DFT results

BaPtSn (P2₁3) by r²SCAN -> V/N 30.4 Å3/atom
RbPbIBr2 (P4/mbm) by r2SCAN+rVV10 -> V/N 40.3 Å3/atom
NaGaS (Cmcm) by r²SCAN -> V/N 20.8 Å3/atom
HgCrF8 (R-3) by r2SCAN+rVV10 -> V/N 13.5 Å3/atom